formula	space group	system	method	result
Li3Cu3Zn2Al6SeS13	P1	P on the S site	the study of a defect (r2SCAN, against HSE06's band edges, with one trapped carrier's self-interaction removed)	defect formation energy at mid-gap under the most favorable growth conditions 0.03 eV
clinoenstatite (MgSiO3)	P21/c	interstitial Cl	the study of a defect (r2SCAN, against HSE06's band edges)	defect formation energy at mid-gap under the most favorable growth conditions 5.10 eV; formation energy of interstitial Cl at mid-gap, referenced to elemental Cl 3.90 eV